Calculated properties

β-Si3N4(0001) slab capped with 6.0 NH2/nm² and 6.0 NH/nm², etch step (*N)2(*NH)SiH + HF(g) → (*N)2SiHF···*NH2 (HF adding across the Si-N back bond (to *NH)), supercell cross-section 1.50 nm² | transition-state theory on rev-vdW-DF2//r²SCAN+rVV10 (remark: r2SCAN+rVV10 missed its lab check on barriers; a higher saddle may lie on the way) | base-10 logarithm of the first-order rate constant in s⁻¹ for reaction of the adsorbed reactant at 25 °C -7.6 | base-10 logarithm of the first-order rate constant in s⁻¹ for reaction of the adsorbed reactant at 250 °C 1.2
α-cristobalite SiO2(101) with 4.9 single silanols per nm², reaction Al-O-H* + SiCl4 → Al-O-SiCl3* + HCl (next cycle's ligand exchange; following O-H* + AlMe3 → O-AlMe2* + CH4 and then O-AlMe2* + H2O → O-AlMe(OH)* + CH4 and then O-AlMe(OH)* + H2O → O-Al(OH)2* + CH4; the grafted Al is bonded to one O and one OH of the surface), 1.63 nm² cell | transition-state theory on r²SCAN+rVV10 (remark: this method missed its lab check on barriers; a barrierless path may exist; the starting surface has a lower form) | log10 of the first-order rate constant in s⁻¹ for barrier crossing from the adsorbed state at 300 °C 8.8 | log10 of the first-order rate constant in s⁻¹ for barrier crossing from the adsorbed state at 400 °C 9.2
Ge(111), with one H on each top Ge atom, etch step (*Ge)SiF3 → *GeF + SiF2(g) (SiF2 leaving), 1.25 nm² cell | transition-state theory on HSE06-D3(BJ)//r²SCAN+rVV10 with a CCSD(T) cluster correction (remark: r2SCAN+rVV10 missed its lab check on barriers; the products lie above the transition state; the saddle may be that of another motion) | barrier-crossing rate constant at 25 °C, expressed as log10(k/s⁻¹) -32.8 | barrier-crossing rate constant at 250 °C, expressed as log10(k/s⁻¹) -12.5 | barrier-crossing rate constant at 600 °C, expressed as log10(k/s⁻¹) -1.7